Crystal & Symmetry & Case & Method & Remark & Result \\
\hline
cubic BAs & F-43m, no. 216 & fully relaxed (110)[1-10] shear deformation & RPBE & the same calculation in r2SCAN missed its lab check; another distortion may set in much earlier & ideal shear strength (first peak of the true stress) 22.1 GPa \\
W5Si3 & I4/mcm & W5Si3-type structure, in shear on (110) along [1-11], other stresses relaxed & DFT-r2SCAN & this method missed its lab check & ideal shear strength (first peak of the true stress) 19.0 GPa; ratio of the ideal strength to the shear modulus 0.132 \\
hexagonal Hf & P6$_3$/mmc, no. 194 & fully relaxed (10-10)[-12-10] shear deformation & RPBE & the same calculation in r2SCAN missed its lab check & ideal shear strength (first peak of the true stress) 4.28 GPa \\
cubic CaO & Fm-3m, no. 225 & fully relaxed (001)[110] shear deformation & DFT-PBEsol & the same calculation in r2SCAN missed its lab check & ideal shear strength (first peak of the true stress) 13.2 GPa \\
cubic GaSb & F-43m, no. 216 & fully relaxed (001)[100] shear deformation & DFT-PBEsol & the same calculation in r2SCAN missed its lab check & ideal shear strength (first peak of the true stress) 6.11 GPa \\
cubic CuBe & Pm-3m, no. 221 & fully relaxed (112)[-1-11] shear deformation & DFT-r2SCAN & this method missed its lab check; the structure may change to another form before the highest stress & ideal shear strength (first peak of the true stress) 4.63 GPa; ratio of the ideal strength to the shear modulus 0.087 \\
cubic InAs & F-43m, no. 216 & fully relaxed (110)[1-10] shear deformation & DFT-PBEsol & the same calculation in r2SCAN missed its lab check; another distortion may set in much earlier & ideal shear strength (first peak of the true stress) 3.59 GPa \\
cubic CoSi & P2$_1$3, no. 198 & B20 structure, shear plane (001), shear direction [010], other stress components held at zero & DFT-r2SCAN & this method missed its lab check & ideal shear strength (first peak of the true stress) 16.8 GPa; ratio of the ideal strength to the shear modulus 0.124 \\
cubic SrF$_2$ & Fm-3m, no. 225 & cubic fluorite, shear plane (111), shear direction [11-2], all other σ$_{ij}$ = 0 & HSE06 on r2SCAN geometries & the same calculation in r2SCAN missed its lab check; in r2SCAN an instability sets in before the peak & ideal shear strength (estimated at r2SCAN's peak strain) 9.82 GPa \\